DFT results

We ran r2SCAN+rVV10 on Bi3AlSe6 (space group Cmc2_1, orthorhombic) and found that its electron DOS effective mass is 0.60 m₀, its effective density of states at the conduction band edge at 300 K is 1.2e+19 cm^-3, its energy separation to the next conduction band is 0.00 eV, its hole effective mass mh* is 0.90 m₀, its hole density-of-states effective mass is 1.2 m₀ and its effective valence band density of states (300 K) is 3.5e+19 cm^-3. When Ba7Pd4Au (space group Cm, monoclinic) is calculated with DFT (r2SCAN), the ρλ figure of merit along the worst transport axis is 52.1 ×10⁻¹⁶ Ω m². When Fe2GaSi (space group Pm-3m, cubic) is calculated with DFT (r2SCAN), the plasma energy ħω_p is 4.79 eV, the r.m.s. Fermi speed is 3.71 ×10⁵ m/s, the electrical resistivity times electron MFP is 9.40 ×10⁻¹⁶ Ω m² and the degree of transport spin polarisation is 5 %. We ran DFT (r2SCAN) on Mg2Au2Zn (space group Immm, orthorhombic) and found that its real part of the relative permittivity at 633 nm is -6.5 and its optical dielectric constant (imaginary part, 633 nm) is 15. We ran r2SCAN + spin-orbit coupling on TaFeOsGa (space group F-43m) and found that its r2SCAN band gap with spin-orbit coupling is 0.37 eV. We ran r2SCAN shifted to the HSE06 gap on Sn2OF5 (space group C2/m, monoclinic) and found that its refractive index at 589 nm for light polarized at 16° to a is 1.67, its refractive index at 589 nm for light polarized along b is 1.72 and its refractive index at 589 nm at 10° to the c axis is 1.74. When Y5Zn2Te (space group I4/mcm) is calculated with DFT (r2SCAN), the saturation magnetisation μ_0M_s is 0.071 T and the spin polarisation P(EF) is 36 %. When Tl2BaPaF8 (space group I-4m2, tetragonal) is calculated with DFT (r2SCAN), the electron DOS effective mass is 13 m₀, the effective density of states at the conduction band edge at 300 K is 1.2e+21 cm^-3, the separation between the lowest conduction band and the next one of the same spin is 0.00 eV, the energy separation to the opposite-spin conduction band minimum is 0.47 eV, the hole density-of-states effective mass is 29 m₀ and the effective valence band density of states (300 K) is 3.8e+21 cm^-3.